First-principles data

crystal; space group; case; theory; result
Al₂Co₂RhIrTi₂; #115; Hf substitutional on Ti (Hf_Ti), 1-in-8 replacement; BEEF-vdW; "electronic DOS in a window of about ±0.4 eV centered on the Fermi energy 0.495 states/eV per atom; degree of spin polarisation around EF 46.31 %; total magnetic moment per cell 7.928 Bohr magnetons; maximum site-projected spin moment 0.982 Bohr magnetons"
PdCo₃; #187; -; HSE06; "electronic DOS in a window of about ±0.4 eV centered on the Fermi energy 0.392 states/eV per atom; degree of spin polarisation around EF -40.68 %; maximum site-projected spin moment 2.043 Bohr magnetons"
Al₃ZrHf; #5; -; vdW-DF3-opt2; electronic DOS in a window of about ±0.4 eV centered on the Fermi energy 0.552 states/eV per atom
PtZr₆Ge₂; #157; neutral Zr monovacancy (V_Zr) (4-fold site), supercell size: 27 atoms; r2SCAN; electronic DOS in a window of about ±0.4 eV centered on the Fermi energy 0.883 states/eV per atom
AlNbHf₂; #123; -; r2SCAN; electronic DOS in a window of about ±0.4 eV centered on the Fermi energy 0.969 states/eV per atom
AlGa₃In₄Se₈; #111; neutral Ga monovacancy (V_Ga) (site 3 of 3), supercell size: 32 atoms; LDA; electronic DOS in a window of about ±0.4 eV centered on the Fermi energy 0.427 states/eV per atom
trinickel silicide; #194; Pt substitutional on Ni (Pt_Ni), 1-in-18 replacement; rev-vdW-DF2; electronic DOS in a window of about ±0.4 eV centered on the Fermi energy 0.768 states/eV per atom
Ga₂Mo₃TiC₂; #156; neutral Ga on the Mo site (Ga_Mo) (site 3 of 3), supercell size: 32 atoms; r²SCAN+SOC; electronic DOS in a window of about ±0.4 eV centered on the Fermi energy 0.461 states/eV per atom
GaZn₂Sc₃; #164; Zr substitutional on Sc (Zr_Sc) (8-fold site), 1-in-18 replacement; OFR2; electronic DOS in a window of about ±0.4 eV centered on the Fermi energy 0.670 states/eV per atom
omega-phase titanium; -; -; r²SCAN+rVV10; electronic DOS in a window of about ±0.4 eV centered on the Fermi energy 1.009 states/eV per atom
Zn₈AgMg₃; #156; neutral Mg monovacancy (V_Mg) (next to 4 Mg and 12 Zn), supercell size: 36 atoms; PBEsol; electronic DOS in a window of about ±0.4 eV centered on the Fermi energy 0.251 states/eV per atom
AgBa₅; #123; -; r2SCAN; electronic DOS in a window of about ±0.4 eV centered on the Fermi energy 1.351 states/eV per atom
CaAg2GeSi; I4mm; neutral Ge-on-Si antisite, 25-atom cell; HSE06; electronic DOS in a window of about ±0.4 eV centered on the Fermi energy 0.263 states/eV per atom
AlGaPt₂Sr₂; #15; -; BEEF-vdW; electronic DOS in a window of about ±0.4 eV centered on the Fermi energy 0.575 states/eV per atom
Pd₅PtLa₂; #55; -; HSE06; electronic DOS in a window of about ±0.4 eV centered on the Fermi energy 0.211 states/eV per atom
Ag₂Mg₆Ba; #123; neutral Mg on the Ag site (Mg_Ag), supercell size: 36 atoms; PBEsol; electronic DOS in a window of about ±0.4 eV centered on the Fermi energy 0.506 states/eV per atom
NiTi₂; #227; Ge substitutional on Ni (Ge_Ni), 1-in-8 replacement; HSE12s; electronic DOS in a window of about ±0.4 eV centered on the Fermi energy 0.575 states/eV per atom
ordered W₀.₇₅Mo₀.₂₅Si₂; #123; neutral Mo on the W site (Mo_W) (site 2 of 2), supercell size: 48 atoms; HSE06; electronic DOS in a window of about ±0.4 eV centered on the Fermi energy 0.067 states/eV per atom
AuBa₂Se; #63; Cl substitutional on Se (Cl_Se), 1-in-8 replacement; r2SCAN; electronic DOS in a window of about ±0.4 eV centered on the Fermi energy 0.603 states/eV per atom
TiKF₂Cl₂; #123; Na substitutional on K (Na_K), 1-in-4 replacement; PBEsol; "electronic DOS in a window of about ±0.4 eV centered on the Fermi energy 0.397 states/eV per atom; degree of spin polarisation around EF 95.11 %; total magnetic moment per cell 4 Bohr magnetons; maximum site-projected spin moment 0.743 Bohr magnetons"
Al₃Ag₄; #146; -; r²SCAN+SOC; electronic DOS in a window of about ±0.4 eV centered on the Fermi energy 0.283 states/eV per atom
AgCa₂; #140; -; LDA; electronic DOS in a window of about ±0.4 eV centered on the Fermi energy 0.782 states/eV per atom
Au₃Pd₁₂Sb; #123; In substitutional on Au (In_Au) (site 1 of 2), 1-in-6 replacement; PBEsol; electronic DOS in a window of about ±0.4 eV centered on the Fermi energy 0.951 states/eV per atom
In2CuMnS4; I-42m; -; HSE06; "electronic DOS in a window of about ±0.4 eV centered on the Fermi energy 0.303 states/eV per atom; degree of spin polarisation around EF -37.82 %; maximum site-projected spin moment 4.382 Bohr magnetons"